Calculated properties

hybrid DFT (HSE06) gives substitutional Pd in diamond cubic elemental silicon (charge -1, spin 1/2, about C1 symmetry, nucleus: Si with 4 Si at 2.34 to 2.36 Å, 3.88 Å from the atom with the most spin) (remark: not the lowest state that a search found; the ground state is unsure; rough, as it's sensitive to the k-mesh; the isotropic part lacks core polarization) a smallest-magnitude principal value of the ²⁹Si hyperfine tensor of -23.0 MHz, an intermediate-magnitude principal value of the ²⁹Si hyperfine tensor of -24.8 MHz and a ²⁹Si principal hyperfine coupling constant of largest magnitude of -35.5 MHz.